DFT results

Ba3Sr4 [I4/mmm], (101) surface, 14.2 Å film
functional: vdW-DF3-opt1
D(E) averaged from about 0.2 eV below to about 0.2 eV above EF: 1.523 states/eV per atom

Rh6WMg [P4/mmm], Ca at the Mg position (Ca_Mg), 1 in 4
functional: r²SCAN
energy of substitution: 0.73 eV

Zr5InPb3 [P63/mcm]
functional: optPBE-vdW
D(E) averaged from about 0.4 eV below to about 0.4 eV above EF: 0.709 states/eV per atom

Mo3WS2Te6 [Pm], Nb at the Mo position (Nb_Mo) (site 3 of 3), 1 in 6
functional: MACE-MPA-0 (machine-learned potential)
remark: doubtful: it includes the strain energy of another functional's geometry
energy of substitution: -0.83 eV

Hg3CdMgTe5 [Cm], As at the Te position (As_Te) (next to 3 Cd and 1 Hg), 1 in 15
functional: r²SCAN
length of lattice vector a: 7.985 Å
b-axis lattice constant: 4.612 Å
cell length c: 18.93 Å
average distance from the dopant site to its 4 nearest neighbors: 2.586 Å
change in cell volume per atom: -1.757 %

ordered Hg0.6Zn0.4Te(100) slab [Imm2], 8.9 Å film
functional: r2SCAN+D4
remark: doubtful: it includes the strain energy of another functional's geometry
surface energy per unit area: 0.28 J/m²

Ir5Ru [Cmmm], neutral Ru-site vacancy (V_Ru), 36-atom cell
functional: r²SCAN
D(E) averaged from about 0.4 eV below to about 0.4 eV above EF: 0.916 states/eV per atom

Pt3TiSe8 [P-3m1], neutral Se-site vacancy (V_Se) (site 2 of 4), 36-atom cell, from the pure elements
functional: r2SCAN+D3(BJ)
defect formation energy: 1.98 eV

Zr3C2 [R-3m]
functional: PBEsol
D(E) averaged from about 0.2 eV below to about 0.2 eV above EF: 0.402 states/eV per atom

NbO [Pm-3m], Cu at the Nb position (Cu_Nb), 1 in 12
functional: r2SCAN+rVV10
energy of substitution: 2.65 eV

BiSbSe4 [P-1]
functional: HSE06+D3
V/N: 29.0 A^3/atom

ordered Sb2S0.5Te2.5 [Cm]
functional: GW (G0W0 from r2SCAN)
theoretical minimum direct band gap: 0.344 eV

ordered Hf0.5Zr0.5N(11-20) slab [P-6m2], 4.7 Å film
functional: PBEsol
surface energy per unit area: 2.81 J/m²

Pd2Sc5As [Fmmm], neutral Sc-site vacancy (V_Sc) (11-fold site), 32-atom cell
functional: r2SCAN+SOC
D(E) averaged from about 0.4 eV below to about 0.4 eV above EF: 0.858 states/eV per atom

Cu2GeTe3 [Cm]
functional: PBEsol
bulk elastic modulus: 58 GPa

fluorite-type Sn2Pt, Fe at the Sn position (Fe_Sn), 1 in 16
functional: r²SCAN
D(E) averaged from about 0.4 eV below to about 0.4 eV above EF: 0.333 states/eV per atom
electron spin polarization in an energy window around EF: -10.10 %
total spin moment ms of the cell: 3.849 μB
max. atomic spin moment ms: 3.414 μB